the (30-34)[1-210] symmetric tilt grain boundary in hcp Os by r²SCAN (remark: not checked against measurements) -> ideal work of separation 5.48 J m⁻²
(22-41) symmetric tilt boundary about the [1-100] axis in hexagonal close-packed Hf by GGA-PBEsol (remark: not checked against measurements; the work of separation may be too high; may not be converged; may depend on the cell's size) -> ideal work of separation 3.54 J m⁻²
(11-22) symmetric tilt boundary about the [1-100] axis in hexagonal close-packed Ru by GGA-PBEsol (remark: not checked against measurements) -> ideal work of separation 6.47 J m⁻²
the Σ9 (114)[1-10] symmetric tilt grain boundary in fcc Cu by RPBE (remark: not checked against measurements; a lower structure may exist; may depend on the cell's size) -> ideal work of separation 2.20 J m⁻²
(30-34) symmetric tilt boundary about the [1-210] axis in hexagonal close-packed Ti by GGA-PBEsol (remark: not checked against measurements) -> ideal work of separation 3.67 J m⁻²
Σ19 (331)[1-10] symmetric tilt grain boundary in diamond-cubic Si by GGA-PBEsol (remark: not checked against measurements) -> ideal work of separation 3.06 J m⁻²
Σ21 (111) twist grain boundary in fcc Rh by GGA-PBEsol (remark: not checked against measurements) -> ideal work of separation 4.19 J m⁻²
the Σ13 (510)[001] symmetric tilt grain boundary in bcc Fe by GGA-PBEsol (remark: not checked against measurements) -> ideal work of separation 4.67 J m⁻²
Σ99 [1-10](557) symmetrical tilt boundary of an FCC Au bicrystal by GGA-PBEsol (remark: not checked against measurements; a lower structure may exist; the work of separation may be too high; may depend on the cell's size) -> ideal work of separation 1.79 J m⁻²
D022 Al3Nb(112) / 2.4 O atoms per nm² / D022 Al3Nb(112) junction, listed from the bottom up, close-packed rows parallel, the two leads aligned by r²SCAN (remark: this method missed its lab check; an idealized interface) -> work of separation W_sep at the weakest plane 2.74 J m⁻²
(31-42) twin boundary of WC-structured MoP by RPBE (remark: not checked against measurements) -> ideal work of separation 2.28 J m⁻²
Σ9 (111)/(-1-15)[1-10] asymmetric tilt grain boundary in CsCl-type IrAl by r²SCAN (remark: not checked against measurements) -> ideal work of separation 3.44 J m⁻²